With rev-vdW-DF2, we obtain for the band of the rock of CH3 bonded to O (6 modes per cell) at the reacting site before the step O-Hf(OMe)3* + H2S → O-Hf(OMe)2(SH)* + MeOH (earlier: Hf(OMe)4 monomer binds at O-H and loses OMe as MeOH) on hydroxylated (101) face of α-cristobalite SiO2 with 4.9 OH nm⁻² present as single silanols (1.6 nm² cell) (remark: such values missed their lab check in r2SCAN+rVV10) a harmonic wavenumber (intensity-weighted mean) of 1142 cm-1.
With rev-vdW-DF2, we obtain for the band of the bend of CH bonded to two C and Ru (mixed with the C-C stretch of CH bonded to two C and Ru; wag of CH2 bonded to two C; the highest in wavenumber of 7 such; 2 modes per cell) at the reacting site after the step Ru(chd)(CO)3 → Ru(chd)(CO)2* + CO (chd = 1,3-cyclohexadiene) on α-Al2O3(0001) (hydroxylated, bridging OH: 15.3 nm⁻²) (1.4 nm² cell) (remark: such values missed their lab check in r2SCAN+rVV10; the product may have lower forms) a harmonic wavenumber (intensity-weighted mean) of 1390 cm-1.
With r2SCAN+rVV10, we obtain for the band of the antisymmetric W-F stretch of F bonded to Mo and W (2 modes per cell) at the reacting site after the step WF6 → WF5* + F* on bare Mo(110) (1.1 nm² cell) (remark: such values missed their lab check in r2SCAN+rVV10; the product may have lower forms) a harmonic wavenumber (intensity-weighted mean) of 508 cm-1.
With r2SCAN+rVV10, we obtain for the band of the skeletal bend at C bonded to three C, Pt and Ru (mixed with the rock of CH2 bonded to C and Ru; Pt-C stretch of CH3 bonded to Pt; the 2nd highest in wavenumber of 4 such; one mode per cell) at the reacting site after the step Pt(MeCp)Me3 → C9H15Pt* + H* (Pt(MeCp)Me3 dissociates at a C-H bond of the ring's methyl) on Ru(0001), with a quarter layer of O in hcp hollows (2×2) (1.0 nm² cell) (remark: such values missed their lab check in r2SCAN+rVV10; the product may have lower forms) a harmonic wavenumber of 585 cm-1.
With r²SCAN, we obtain for the zinc–fluorine complex (Zn_{Ga}–F_{i}) in gallium nitride (GaN) (charge -1, Cs symmetry, local vibrational mode: the 2nd highest of 6, mostly of atoms other than the defect's F) (remark: may lie within the host's longitudinal optical band) a harmonic wavenumber of 757 cm-1.
Calculations on the band of the N-H stretch of hydrogen-bonded NH2 bonded to Si (the lower in wavenumber of 2 such; one mode per cell) at the reacting site after the step N-Hf(NH2)(NMe2)2* + NH3 → N-Hf(NH2)2(NMe2)* + HNMe2 (earlier: Hf(NMe2)4 binds at N-H and loses NMe2 as HNMe2, then NH3 replaces the grafted group's NMe2 with NH2, releasing HNMe2) on (0001) surface of β-Si3N4 bearing 6.0 NH2 and 6.0 NH per square nanometer (1.5 nm² cell) with GGA-PBEsol (remark: such values missed their lab check in r2SCAN+rVV10; another conformer than in r2SCAN+rVV10; the product may have lower forms) yield a harmonic wavenumber of 3117 cm-1.